Computed values

| compound | case | functional | remark | result |
|---|---|---|---|---|
| a free-standing (001) film of 6 cation layers cut from monoclinic (P21/c) HfO2 | 2×1 cell, bare, doped with 2 Gd for Hf and 1 O vacancy per 53 Å² cell, dopants in the middle layers | r2SCAN+rVV10 | not checked against measurements; the doped film is only metastable | mean change on doping in the bond vectors of cation layer 1, counted from the surface, mean of both faces 0.07 Å; mean change on doping in the bond vectors of cation layer 2, counted from the surface, mean of both faces 0.12 Å; mean change on doping in the bond vectors of cation layer 3, counted from the surface, mean of both faces 0.34 Å |
| homogeneous gas-phase protolytic reaction between WO2Cl2 and PH3 producing WO2(PH2)Cl and HCl | - | ωB97M-V//ωB97X-D3(BJ) | this method missed its lab check on transition metals' reaction enthalpies | H(products) − H(reactants) at 298 K 80.7 kJ/mol; Gibbs free energy change for the reaction at 100 °C and 1 bar 79.8 kJ/mol; Gibbs free energy change for the reaction at 200 °C and 1 bar 79.3 kJ/mol; Gibbs free energy change for the reaction at 300 °C and 1 bar 78.6 kJ/mol; Gibbs free energy change for the reaction at 400 °C and 1 bar 77.8 kJ/mol |
| the reaction H2O* → OH* + H* on Ir(211) precovered with 1.6 (MeCp) per nm² | 1.82 nm² cell | optB88-vdW//rev-vdW-DF2 | the same calculation in rev-vdW-DF2 missed its lab check on clean surfaces' barriers; the clean surface's cell may differ in width | difference in gas-referenced transition-state energy between the covered and clean surfaces (covered − clean) 0.02 eV |
| Si vacancy with added 4 H near the interface of pseudomorphic Si0.75Ge0.25 on Si(001) | 3.4 angstroms inside the silicon from interface 1 | HISS | one site in one model; not checked against measurements | binding energy relative to 4 free H atoms (positive if bound), Fermi level at the VBM of Si0.75Ge0.25 12.78 eV; binding energy relative to 4 free H atoms (positive if bound), Fermi level at the CBM of Si0.75Ge0.25 12.18 eV |
| Al(iPr-amd)Cl2 adsorbed on the aluminum-terminated NiAl(100) slab | iPr-amd: N,N'-diisopropylacetamidinate | detailed balance with unit sticking on optB88-vdW//rev-vdW-DF2 | the same calculation in rev-vdW-DF2 missed its lab check on binding energies | log10 of the rate constant for desorption in s⁻¹ at 200 °C -8.5; log10 of the rate constant for desorption in s⁻¹ at 300 °C -3.4; log10 of the rate constant for desorption in s⁻¹ at 400 °C 0.2 |
| the transition state for diffusion of C into the TiN(100) surface | 1.4 C atoms/nm², between its most stable site on the surface and that up to 2.15 Å deep | rev-vdW-DF2 | - | frozen-host vibration frequency of the carbon atom for the softer of its two modes transverse to the path 220 cm-1; C vib. freq. (fixed host, higher of 2 modes ⊥ to path) 1080 cm-1 |
| p(2×2) asymmetric-dimer phase of clean Si0.5Ge0.5(100) | F atom (in F5W; bonded to W; F-W 1.85 Å; one of 3 alike) of reacted WF6 (split into F5W (on Ge and Si) and F (on Si)), θ = 0.82 nm⁻² | PBEsol ΔSCF on r2SCAN+rVV10 geometries | its lab check passed, but had no case like this; one random arrangement of the alloy; other products may be lower; less sure, as electrons probably drifted into a level that the hole pulls down | F 1s core ionization energy (relative to the vacuum level of the surface with no adsorbate, calibrated using one experimental peak) 689.96 eV |
| reaction TiCpCl3(g) + Si3H8(g) → TiSi2(s) + CpH(g) + SiCl2(g) + 3 H2(g) + HCl(g) | - | ωB97M-V with measured sublimation enthalpies and rev-vdW-DF2's formation energy of the solid | this method missed its lab check | reaction enthalpy ΔH at T = 298 K 1.48 eV |
| amorphous multicomponent oxide with In, Ga and Zn cations in a mole ratio of 2:2:1 | O atom (of a hydroxyl; neighbours In at 2.32 Å (which has 6 O), In at 2.34 Å (5 O), In at 2.35 Å (6 O); H at 0.989 Å; 0.99 Å from the defect) at interstitial H (charge +1; as a hydroxyl; nearest metals In at 2.7 Å, Zn at 2.9 Å, In at 3.0 Å, Zn at 3.0 Å and In at 3.0 Å) | HSE06 ΔSCF on r2SCAN geometries | a learned potential made the glass; includes a lasting rearrangement of the glass; without the cell's charged background, about 0.2 eV higher per unit of positive charge | O 1s core-level shift (CLS) from the mean O binding energy in the pristine film 0.31 eV |
| (101)-oriented α-cristobalite SiO2 with surface concentrations of 2.4 × 10¹⁴ OSi(CH3)3/cm² and 2.4 × 10¹⁴ OH/cm² | C atom (in a molecule with no bond to the surface; bonded to 3 H and N; one of 6 alike) of intact adsorbed HfCp(NMe2)3, θ = 0.61 nm⁻² | PBEsol ΔSCF on r2SCAN+rVV10 geometries | its lab check passed, but had no case like this; one of several forms of this termination | C 1s core ionization energy (relative to the vacuum level of the surface with no adsorbate, calibrated using one experimental peak) 289.97 eV |
| amorphous indium zinc oxide with an atomic In:Zn ratio of 5:1 | O atom (bonded to 3 In; 3.00 Å from the defect) at an O vacancy holding one H (charge +1; as H on metal; the missing O was bonded to 3 In; nearest metals In at 1.9 Å, In at 2.0 Å, In at 2.1 Å, In at 3.6 Å and In at 3.7 Å) | HSE06 on r2SCAN geometries | such values missed their lab check; a learned potential made the glass | ¹⁷O quadrupole coupling C_Q (eQV_zz/h) 5.90 MHz |
| interstitial H near the interface of Al2O3 on Si(001) | 0.2 Å into the amorphous Al2O3 from interface 1, the upper (001) face of Si against Al2O3, bonded to 1 O at charge +1, bonded to 1 Si at charge -1, Fermi level at the VBM of Si, against H2 molecules | r²SCAN | one site in one model; not checked against measurements | E^f (q = -1) 0.86 eV |
| Al/Cu-terminated θ-CuAl2(101) slab with adsorbed NO | supercell area of 1.41 nm² | r2SCAN+rVV10//rev-vdW-DF2 | not checked against measurements; at best metastable in rev-vdW-DF2 | average binding energy per adsorbate at 0.7 per nm², with negative meaning bound -3.08 eV |
| 2H-WS2 (P63/mmc) doped on the S site to I/(I + S) = 6.25% (2.3×10²¹ cm⁻³) | layered bulk, neutral dopants in a periodic supercell, undoped r2SCAN+rVV10 lattice parameters, without SOC | TASK on r2SCAN+rVV10 geometries | the same calculation in HSE06 missed its lab check; the sampled k-points may miss some valleys | electron effective mass from the plasma frequency 0.601 m_0; unscreened Drude plasma energy 2.30 eV |
| Nb_3 cluster on the clean W-terminated WC(0001) surface | lowest-energy flat-lying configuration | r2SCAN+rVV10 | - | shortest intracluster Nb–Nb distance 2.38 Å; d_min to surface W 2.49 Å; total Bader charge of the cluster 0.65 e; cluster-projected net spin moment, Hirshfeld scheme 0.0 Bohr magnetons; E_adh (vs. isolated cluster at its as-adsorbed geometry, positive if bound) 12.72 eV |
| NO/GaN(0001) with NH2 and NH3 on the top-layer Ga atoms in a 3:1 ratio | 0.95 intact molecules per nm² | RPBE-D3//r2SCAN+rVV10 | not checked against measurements; the slab has an unscreened polarization field | adsorption energy, negative when adsorption is favourable -0.20 eV |